| compound | system | method | initial length of the Cl–Ti bond to the surface [Å] | initial Bader charge of the Cl recoil atom [e] | average Bader charge on the bonded Ti neighbours prior to recoil [e] |
|---|---|---|---|---|---|
| initially bare TiN(100), then modified (added Cl: 8.4 per nm²) | recoil ejection of Cl from the surface, kick along the outward normal to the Cl atom, which has 1 Cl-Ti bond to the surface and is outermost, 0.71 nm² cell at 0 K | r²SCAN | 2.21 | -0.49 | 1.93 |